First-principles data

Formula & Symmetry & Functional & Remark & Heat of formation [eV atom⁻¹] \\
\hline
TaV3Co4Ge4 & Pm & MACE-MPA-0 (machine-learned potential) & - & -0.34 \\
CsMg2Cd2As3 & P4mm & rSCAN & doubtful: it includes the strain energy of another functional's geometry & -0.59 \\
Li2Ta2SeTe3 & P3m1, no. 156 & MACE-MPA-0 (machine-learned potential) & - & -0.60 \\
In2Al2SbAs3 & Cmmm & HSE06 & doubtful: it includes the strain energy of another functional's geometry & -0.08 \\